DFT results

a-InGaZnO₄ (low density, 5.24 g/cc), O atom (bonded to 2 In and 2 Zn; 3.41 Å from the defect) at interstitial H (charge -1; as a hydroxyl; nearest metals Zn at 2.5 Å, In at 2.7 Å, In at 2.7 Å, Zn at 3.1 Å and In at 3.3 Å)
functional: r²SCAN
remark: such values missed their lab check; a learned potential made the glass; it may ionize in a larger cell; metals trap two of the electrons, and in HSE06 such forms are almost never as stable as charge +1; includes a lasting rearrangement of the glass
NQCC C_Q for ¹⁷O: 1.53 MHz
asymmetry parameter of the nuclear quadrupole interaction: 0.74

a-GaZnO (Ga:Zn = 1:1), O atom (bonded to 1 Ga and 3 Zn; 2.96 Å from the defect) at interstitial H (charge -1; as a hydroxyl; nearest metals Ga at 2.2 Å, Ga at 2.4 Å, Zn at 2.4 Å, Zn at 2.6 Å and Zn at 2.7 Å)
functional: r²SCAN
remark: such values missed their lab check; a learned potential made the glass; metals trap two of the electrons, and in HSE06 such forms are almost never as stable as charge +1; includes a lasting rearrangement of the glass
NQCC C_Q for ¹⁷O: 3.47 MHz
asymmetry parameter of the nuclear quadrupole interaction: 0.07

amorphous In-Ga-Zn oxide (In:Ga:Zn = 1:1:2), O atom (of a hydroxyl; neighbours Zn at 1.95 Å (which has 4 O), Zn at 2.13 Å (4 O), In at 2.22 Å (6 O); H at 0.996 Å; 1.0 Å from the defect) at interstitial H (charge -1; as a hydroxyl; nearest metals Zn at 2.3 Å, Zn at 2.4 Å, In at 2.5 Å, Ga at 2.6 Å and Ga at 2.8 Å)
functional: LAK on r2SCAN geometries
remark: such values missed their lab check; a learned potential made the glass; it may ionize in a larger cell; metals trap two of the electrons, and in HSE06 such forms are almost never as stable as charge +1
NQCC C_Q for ¹⁷O: -4.84 MHz
asymmetry parameter of the nuclear quadrupole interaction: 0.45

amorphous In-Ga-Zn-O (In:Ga:Zn = 1:1:4), O atom (bonded to 1 Ga and 3 Zn; 3.03 Å from the defect) at an O vacancy (charge +2; the missing O was bonded to 2 In, 1 Ga and 1 Zn; nearest metals In at 1.9 Å, Zn at 2.0 Å, Ga at 2.4 Å, In at 2.6 Å and Zn at 3.2 Å)
functional: HSE06 on r2SCAN geometries
remark: such values missed their lab check; a learned potential made the glass; the sign means little, as η is near 1
NQCC C_Q for ¹⁷O: 2.86 MHz

a-GaZnO (Ga:Zn = 1:5), O atom (bonded to 1 Ga and 3 Zn; 3.52 Å from the defect) at an O vacancy holding one H (charge +1; as H on metal; the missing O was bonded to 1 Ga and 2 Zn; nearest metals Ga at 1.9 Å, Zn at 2.0 Å, Zn at 2.6 Å, Zn at 2.8 Å and Zn at 2.9 Å)
functional: r²SCAN
remark: such values missed their lab check; a learned potential made the glass; includes a lasting rearrangement of the glass
NQCC C_Q for ¹⁷O: -3.19 MHz
asymmetry parameter of the nuclear quadrupole interaction: 0.78

a-InZnO (In:Zn = 1:3), O atom (bonded to 3 Zn at 1.88 to 1.96 Å), quenched sample no. 1, free of defects
functional: r2SCAN with semicore states
remark: such values missed their lab check; a learned potential made the glass; the sign means little, as η is near 1
NQCC C_Q for ¹⁷O: -3.75 MHz

amorphous In-Ga-Zn oxide (In:Ga:Zn = 1:3:6), O atom (bonded to 1 Ga and 2 Zn at 1.84 to 1.98 Å), defect-free, quenched sample 3
functional: r2SCAN with semicore states
remark: such values missed their lab check; a learned potential made the glass
NQCC C_Q for ¹⁷O: 4.19 MHz

amorphous In-Ga-Zn oxide (In:Ga:Zn = 2:2:1), O atom (bonded to 2 In and 2 Zn at 1.93 to 2.31 Å), defect-free, quenched sample 1
functional: r²SCAN
remark: such values missed their lab check; a learned potential made the glass
NQCC C_Q for ¹⁷O: 3.02 MHz
asymmetry parameter of the nuclear quadrupole interaction: 0.11

amorphous In-Ga-Zn-O (In:Ga:Zn = 3:2:1), O atom (bonded to 2 In and 2 Ga at 1.88 to 2.24 Å), quenched sample no. 2, free of defects
functional: HSE06 on r2SCAN geometries
remark: such values missed their lab check; a learned potential made the glass; the sign means little, as η is near 1
NQCC C_Q for ¹⁷O: 3.09 MHz

amorphous In-Ga-Zn-O (In:Ga:Zn = 5:1:3), O atom (bonded to 4 In; 3.05 Å from the defect) at an O vacancy holding one H (charge +1; as H on metal; the missing O was bonded to 3 In and 1 Zn; nearest metals In at 2.0 Å, In at 2.4 Å, In at 2.5 Å, Zn at 2.9 Å and In at 3.4 Å)
functional: HSE06 on r2SCAN geometries
remark: such values missed their lab check; a learned potential made the glass; the structure isn't a minimum in HSE06
NQCC C_Q for ¹⁷O: 3.36 MHz

amorphous In-Ga-Zn-O (In:Ga:Zn = 3:1:1), O atom (bonded to 3 In and 1 Ga; 3.09 Å from the defect) at an O vacancy holding one H (charge +1; as H on metal; the missing O was bonded to 3 In; nearest metals In at 2.1 Å, In at 2.1 Å, In at 2.1 Å, Ga at 3.5 Å and In at 3.8 Å)
functional: r²SCAN
remark: such values missed their lab check; a learned potential made the glass
NQCC C_Q for ¹⁷O: -1.94 MHz
asymmetry parameter of the nuclear quadrupole interaction: 0.85

amorphous In-Ga-Zn-O (In:Ga:Zn = 2:3:1), O atom (bonded to 2 In and 1 Ga; 3.96 Å from the defect) at an O vacancy (charge +2; the missing O was bonded to 1 In and 2 Ga; nearest metals In at 2.2 Å, Ga at 2.2 Å, Ga at 2.3 Å, In at 3.4 Å and Zn at 3.4 Å)
functional: HSE06 on r2SCAN geometries
remark: such values missed their lab check; a learned potential made the glass
NQCC C_Q for ¹⁷O: 4.89 MHz